At the ωB97M(2) with measured sublimation enthalpies level, the reaction Rh(MeCp)(chd)(g) → Rh(s) + cyclo[C(CH2)CHCHCHCH](g) + C6H6(g) + 3/2 H2(g) (chd: 1,3-cyclohexadiene) (remark: the same calculation in ωB97M-V missed its lab check) shows a ΔH_r at 298 K of 1.39 eV. At the ωB97M(2) with measured sublimation enthalpies level, the reaction Ru(chd)(CO)3(g) + 3/2 O2(g) → Ru(s) + C6H6(g) + 3 CO2(g) + H2(g) (chd: 1,3-cyclohexadiene) (remark: the same calculation in ωB97M-V missed its lab check) shows a ΔH_r at 298 K of -6.71 eV. According to ωB97M(2) with measured sublimation enthalpies, the reaction Mo(PhMe)2(g) + 6 CH3CH2OH(g) → Mo(s) + 6 CH3CHO(g) + 7 C2H4(g) (remark: the same calculation in ωB97M-V missed its lab check) has a ΔH_r at 298 K of 6.17 eV. According to ωB97M(2) with measured sublimation enthalpies, the reaction IrCp(CO)2(g) + 1/2 chd(g) → Ir(s) + 1/2 C6H6(g) + CpH(g) + 2 CO(g) (chd: 1,3-cyclohexadiene) (remark: the same calculation in ωB97M-V missed its lab check) has a ΔH_r at 298 K of 1.44 eV.